Computed values

crystal; space group; functional; result
Mg4Mn4Sn3Ge; I4mm; PET-OMat-S (machine-learned potential); "shear modulus (Hill average) 26.24 GPa; Young's modulus (Hill average) 66.24 GPa; elastic constant C11 93.62 GPa; elastic constant C12 9.77 GPa; elastic constant C13 27.42 GPa; elastic constant C33 106.1 GPa"
ordered GeS0.8Se0.2; C2/m; PBEsol; "shear modulus (Hill average) 52.14 GPa; Young's modulus (Hill average) 125.3 GPa; Poisson's ratio (Hill average) 0.202; longitudinal speed of sound in a polycrystal 5.362 km/s; transverse speed of sound in a polycrystal 3.277 km/s; elastic Debye temperature 400.2 K"